First-principles data

Within DFT (r2SCAN), a Pt7Si2Zr(100) slab (I4/mmm) (7.9 Å thick) is found to have an electron work function of 5.02 eV.
a Ge2InPd7(100) slab (I4/mmm) (4.0 Å thick) was studied in rev-vdW-DF2, where its density of states within about 0.2 eV of the Fermi energy equals 0.550 states/eV per atom.
A neutral Zn-on-Sc antisite defect in Pt4ScSr2Zn3 (P-4m2) (40-site supercell) was studied in DFT-PBEsol, where its density of states within about 0.4 eV of the Fermi energy equals 0.394 states/eV per atom.
A Zn dopant on a Fe site in Al5FeHf (P4/mmm) (sublattice concentration 1/4) was studied in MACE-MPA-0 (machine-learned potential), where its ΔE_sub equals 2.01 eV.
Within DFT (LDA), HfMoSi (Pnma) is found to have a density of states within about 0.4 eV of the Fermi energy of 0.462 states/eV per atom.
Within DFT (r2SCAN), the neutral Cd vacancy in sodalite-type Al6Cd4O12Te (46-site supercell) (remark: doubtful) is found to have a total magnetization of the cell of 0.000 Bohr magnetons.
Within HISS, the (110) surface of Sr2Sn2Bi (Cmmm) (13.1 Å film) is found to have a calculated energy band gap of 0.00 eV.
A (100) film of VGeSb (about 7 Å thick (on the ordered crystal's own axes)) was studied in DFT-PBEsol, where its density of states within about 0.2 eV of the Fermi energy equals 0.659 states/eV per atom, its spin polarization near EF equals -6.82 % and its maximum local spin moment equals 1.484 Bohr magnetons.